Simulation summary

Compound	Symmetry	Functional	Result
orthorhombic Cu2MgSiSe4	Pmn2_1	DFT-r2SCAN	B/G ratio 2.55; v_l 4.61 km/s; transverse speed of sound 2.34 km/s; average sound velocity 2.62 km/s; Debye temp. 278 K; glass limit of κ_lat 0.66 W m⁻¹ K⁻¹
Ag5Co2F12	C2/m	r²SCAN+U	C46 4.2 GPa
Pd14GaTe	Amm2	DFT-r2SCAN	DOS(E_F) (with SOC) 1.01 per eV per atom
tetragonal intermetallic SrLa4Pd4	I4/m	DFT-r2SCAN	number of electrons in occupied 5d states per La atom 2.0; centre of gravity of the occupied La 5d states with respect to the Fermi energy -2.12 eV; number of electrons in occupied 4f states per La atom 0.2; centre of gravity of the occupied La 4f states with respect to the Fermi energy -2.45 eV; number of electrons in occupied 4d states per Pd atom 9.3; centre of gravity of the occupied Pd 4d states with respect to the Fermi energy -3.61 eV
monoclinic strontium hafnium vanadium oxide (Sr2HfVO6)	C2/m	r²SCAN+U	B/G ratio 1.86; v_l 6.71 km/s; transverse speed of sound 3.76 km/s; average sound velocity 4.18 km/s; Debye temp. 535 K; glass limit of κ_lat 1.5 W m⁻¹ K⁻¹
tetragonal intermetallic HfTiSn	P4/nmm	DFT-r2SCAN	shortest Ti–Ti bond length 2.83 Å; d_NN(Ti–Sn) 2.85 Å; d_NN(Hf–Sn) 2.92 Å
orthorhombic palladium iridium telluride (PdIrTe3)	Cmc2_1	DFT-r2SCAN	imaginary part of the interband dielectric function at 3 eV 14; imaginary part of the interband dielectric function at 5 eV 8.3
orthorhombic lead tin telluride (PbSn3Te4)	Cmmm	r²SCAN+rVV10	CBM effective mass 0.18 mₑ
orthorhombic strontium peroxide (SrO2)	Pnma	DFT-r2SCAN	⟨q_Bader⟩(Sr) 1.63 e; ⟨q_Bader⟩(O) -0.81 e
tetragonal neodymium chromate(V) (NdCrO4)	I4_1/amd	r²SCAN+U	maximum atomic-sphere spin moment excluding 4f moments 0.75 μ_B
orthorhombic strontium copper iron oxide (Sr3CuFe2O8)	Pmm2	r²SCAN+U	shear modulus μ 71.9 GPa; Young's modulus E 184 GPa; Poisson ratio 0.28; theoretical density 5.53 g/cm3; K 135 GPa; universal anisotropy 0.60
orthorhombic scandium iron phosphide (Sc3Fe4P4)	Immm	DFT-r2SCAN	intraband plasma frequency 2.36 eV; root mean square (RMS) electron velocity on the Fermi surface 2.30 ×10⁵ m/s; ρλ 21.8 ×10⁻¹⁶ Ω m²; smallest intraband plasma frequency 2.12 eV; highest plasma frequency ω_p in any direction 2.55 eV; best-axis ρλ 18.5 ×10⁻¹⁶ Ω m²
cubic cesium bismuth copper bromide (Cs2BiCuBr6)	Fm-3m	r²SCAN+rVV10	enthalpy of formation -1.27 eV/atom
cubic Ba2MgPoO6	Fm-3m	DFT-r2SCAN	electron effective mass for density of states calculations 0.29 mₑ; effective density of states in the conduction band at 300 K 3.9e+18 cm⁻³; splitting between the lowest and second-lowest conduction bands 4.51 eV; hole effective mass 2.1 mₑ; m_dh* 6.8 mₑ; VB effective density of states at 300 K 4.5e+20 cm⁻³
monoclinic ordered ZrPtSn0.5Ge0.5	Pm	DFT-r2SCAN	C11 255 GPa; C12 98.9 GPa; C13 98.2 GPa; C22 247 GPa; C23 106 GPa; C33 247 GPa
orthorhombic magnesium molybdenum nitride (Mg3MoN4)	Pmn2_1	GW (G₀W₀@r²SCAN)	calculated bandgap 4.73 eV
tetragonal lanthanum iridium indium carbide (La2IrInC)	P4/mmm	DFT-r2SCAN	number of electrons in occupied 5d states per La atom 2.0; centre of gravity of the occupied La 5d states with respect to the Fermi energy -2.57 eV; number of electrons in occupied 4f states per La atom 0.2; centre of gravity of the occupied La 4f states with respect to the Fermi energy -1.68 eV; number of electrons in occupied 5d states per Ir atom 7.6; centre of gravity of the occupied Ir 5d states with respect to the Fermi energy -3.05 eV
orthorhombic potassium thallium tin bromide (KTl2Sn2Br7)	Imm2	r²SCAN+rVV10	E(VB) − E(VB−1) 0.21 eV
rhombohedral ordered K0.5Na0.5PbCl3	R3	r²SCAN+rVV10	hole effective mass in the ab plane 0.80 mₑ; c-axis hole mass m_h,c 0.90 mₑ
monoclinic thallium(III) selenide (Tl2Se3)	C2/c	r²SCAN+rVV10	EFG V_zz (Tl) -11.4 ×10²¹ V/m²; EFG asymmetry (Tl) 0.32
orthorhombic lanthanum iron silicide (LaFe10Si2)	Immm	DFT-r2SCAN	⟨q_Bader⟩(La) 1.35 e; ⟨q_Bader⟩(Fe) -0.01 e; ⟨q_Bader⟩(Si) -0.60 e
orthorhombic intermetallic TiV2Fe	Immm	DFT-r2SCAN	Re(ε) at 633 nm 3.8; ε_2 at 633 nm 39
orthorhombic magnesium nickel silicide (Mg2Ni3Si5)	Cmc2_1	DFT-r2SCAN	average interband contribution to Im(ε) in the 800–2500 nm range 38
tetragonal intermetallic CaZr2Ir2	I4/mmm	DFT-r2SCAN	C11 157 GPa; C12 111 GPa; C13 100 GPa; C33 192 GPa; C44 28.7 GPa; C66 52.0 GPa
K3Y3SnS8	R-3m	DFT-HSE06	calculated bandgap 1.68 eV
monoclinic cadmium chromate (CdCrO4)	C2/m	DFT-r2SCAN	first-order pressure coefficient of the electronic gap -11.2 meV/GPa; calculated band-gap deformation potential dE_g/d ln V 0.98 eV; calculated direct-gap volume deformation potential a_V 0.50 eV; K 87.6 GPa
Pt7Ag	Fm-3m	DFT-r2SCAN	R at λ = 450 nm 67 %; R at λ = 550 nm 75 %; R at λ = 633 nm 77 %; R at λ = 650 nm 77 %
A-site-ordered perovskite YMn3Al4O12	-	r²SCAN+U	magnetic moment per atom 0.00 μB per atom
tetragonal intermetallic TaVW6	P4/mmm	DFT-r2SCAN	ρλ product along the least favorable axis 11.2 ×10⁻¹⁶ Ω m²
monoclinic palladium vanadium selenide (PdVSe4)	Cm	r²SCAN+rVV10	number of electrons in occupied 4d states per Pd atom 8.7; centre of gravity of the occupied Pd 4d states with respect to the Fermi energy -4.38 eV; number of electrons in occupied 3d states per V atom 3.8; centre of gravity of the occupied V 3d states with respect to the Fermi energy -2.19 eV; number of electrons in occupied 4p states per Se atom 4.3; centre of gravity of the occupied Se 4p states with respect to the Fermi energy -3.23 eV
rhombohedral intermetallic Sc4Rh2Zn	R-3m	DFT-r2SCAN	unscreened Drude plasma frequency ħω_p 3.74 eV; lowest bare plasma energy over all polarisations 3.60 eV; first (lowest) plasmon energy 12.64 eV; plasmonic figure of merit −ε′/ε″ at 633 nm 0.21; solar absorptance of an opaque sample 47 %; luminous transmittance T_lum for a 10 nm thin film 38 %
trigonal barium nickel cobalt chloride (BaNiCo2Cl8)	P-3	DFT-HSE06	calculated lowest direct bandgap 4.39 eV